DFT results

GaIn₇S₂Se₆ (space group P3m1, no. 156) by HSE06+D3(BJ) → computed largest E_g near the Fermi energy 1.239 eV, computed highest occupied to lowest unoccupied eigenvalue gap 1.239 eV
TiMo2Ga2 (space group P4/mbm), (100) surface, 16.7 Å film by MACE-MPA-0 (machine-learned potential) → specific surface energy 2.37 J/m²
BiSiTe₃, Pb on the Bi site in a sheet, 1 of 6 replaced by rMS-RPBEl → electron work function 5.16 eV
PtPdAgGa (space group P4mm) by PBEsol → elastic stiffness constant C33 211.8 GPa, elastic stiffness constant C44 73.30 GPa, Poisson's ratio (Voigt–Reuss–Hill average) 0.356
Hf₂S₁₀SnZr₂ (space group P-1, no. 2), neutral antisite Sn on the Zr sublattice, calculated in a cell of 30 atoms by r2SCAN+D3(BJ) → computed largest E_g near the Fermi energy 0.998 eV, computed highest occupied to lowest unoccupied eigenvalue gap 0.998 eV
Ag₄LaZn (space group F-43m, no. 216), Sm on the La site, 1 of 4 replaced by MACE-MPA-0 (machine-learned potential) → ΔE_sub 0.08 eV
InSb2Se, sheet by TM (remark: doubtful) → electron work function 5.29 eV
CGe₂ (space group I4₁/amd, no. 141) by HISS → electronic density of states near the Fermi level (within about 0.2 eV) 0.040 states/eV per atom
Ge₄Ta₃Zr₂ (space group P2₁/c, no. 14) by HSE06 → computed band gap E_g 0.00 eV
B₂Co₂O₅ (space group P-1, no. 2), In on the Co site (site 2 of 2), 1 of 8 replaced by AK13 → net magnetic moment of the simulation cell (spin only) 20 μB, largest on-site spin moment 2.741 μB
F₆HgPb₂ (space group Immm, no. 71) by PBEsol → E_form -2.04 eV atom⁻¹
BaPd₅ (space group P6/mmm, no. 191), La on the Ba site, 1 of 6 replaced by v2-sregTM → electronic density of states near the Fermi level (within about 0.4 eV) 0.854 states/eV per atom
Be₂CN₄Si (space group I-4, no. 82) by HSE06 → atomic volume 7.2 Å^3/atom
RuTa₆V (space group I4/mmm, no. 139), Ag on the Ru site, 1 of 4 replaced by r2SCAN → a-axis lattice constant 4.554 Å, unit-cell parameter c 13.06 Å, average nearest-neighbor distance at the 8-coordinate dopant site 2.822 Å, change in average atomic volume 0.798 %
AgS₂Y (space group P3m1, no. 156), Zn on the Ag site, 1 of 9 replaced by r2SCAN → ΔE_sub 0.74 eV
WCr3 (space group Fm-3m), (110) surface, 4.1 Å film by PBEsol+DMFT → largest paramagnetic-state d-shell local moment at long times 0.319 μB, largest instantaneous d-shell moment m_inst 2.036 μB, quasiparticle mass enhancement 1/Z 1.276